DFT results

Task: estimate the r2SCAN result for interstitial Nb diffusion in Ta5N6 (space group P63/mcm).
Answer: Bader charge of Nb (in the lowest state) 1.54 e, magnetic moment of Nb (in the lowest state) 0 μB, relaxation volume (in the lowest state) 8.6 Å³, shortest Nb-N distance (in the lowest state) 2.17 Å and shortest Nb-Ta distance (in the lowest state) 2.73 Å

Task: estimate the r2SCAN result for vacancy-mediated migration of Nb in TiSi (space group Pnma) (replacing titanium, paired with a titanium vacancy, with b < c < a).
Answer: Bader charge of Nb (at the transition state) 0.72 e, magnetic moment of Nb (at the transition state) 0.36 μB, relaxation volume (at the transition state) 5.1 Å³, shortest Nb-Si distance (at the transition state) 2.38 Å and shortest Nb-Ti distance (at the transition state) 2.96 Å

Q: What does r2SCAN give for interstitial Nb diffusion in Ta2C (space group P-3m1)?
A: The Bader charge of Nb (in the lowest state) is -0.64 e, the magnetic moment of Nb (in the lowest state) is 0 μB, the relaxation volume (in the lowest state) is 24.3 Å³, the shortest Nb-C distance (in the lowest state) is 2.41 Å and the shortest Nb-Ta distance (in the lowest state) is 2.44 Å.

Task: estimate the r2SCAN result for Nb migration by the interstitial mechanism in TaSi2 (space group P6222).
Answer: Bader charge of Nb (in the lowest state) 0.45 e, magnetic moment of Nb (in the lowest state) 0 μB, relaxation volume (in the lowest state) 23.6 Å³, shortest Nb-Si distance (in the lowest state) 2.36 Å and shortest Nb-Ta distance (in the lowest state) 2.59 Å

Task: estimate the r2SCAN result for an Nb atom dissolved interstitially in amorphous Ru46W28N26 (initially placed in the largest voids and relaxed, averaged over sites) (remark: a learned potential made the glass).
Answer: Bader charge of Nb (at rest) 1.63 e, Bader volume of Nb (at rest) 12.0 Å³, magnetic moment of Nb (at rest) 0 μB and distance from Nb to its nearest atom (at rest) 2.06 Å

Task: estimate the r2SCAN result for vacancy-mediated migration of Nb in TaB2 (space group P6/mmm) (occupying the Ta lattice site, associated with a missing Ta atom).
Answer: Bader charge of Nb (at the transition state) 1.30 e, magnetic moment of Nb (at the transition state) 0 μB, relaxation volume (at the transition state) 3.8 Å³, shortest Nb-B distance (at the transition state) 2.36 Å and shortest Nb-Ta distance (at the transition state) 2.73 Å

Q: What does r2SCAN give for Ta-site Nb in amorphous Cu50Ta50 (average over sites) (remark: a learned potential made the glass)?
A: The Bader charge of Nb is 0.54 e, the Bader volume of Nb is 15.9 Å³, the magnetic moment of Nb is 0 μB and the distance from Nb to its nearest atom is 2.54 Å.

Task: estimate the r2SCAN result for the La_Zr-Nb_Zr complex in monoclinic ZrO2 (space group P21/c) (charge 0, atom: Nb with 7 O at 1.88 to 2.26 Å, part of the defect).
Answer: Bader charge of Nb (ground state) 2.81 e